Simulation summary

With r²SCAN, we obtain for Ta₃ZrBe₈ (Fmmm) a density of 8.242 g/cm³, a mean distance to the nearest neighbour of 2.260 Å, a lattice constant a of 6.106 Å, a lattice constant b of 7.339 Å, a lattice constant c of 12.70 Å and a mean distance from the Zr site to its 12 nearest neighbours of 2.636 Å.
Calculations on WMoBaO₆ (P312) with SevenNet-l3i5 (machine-learned potential) yield a volume of 16.2 Å³ per atom.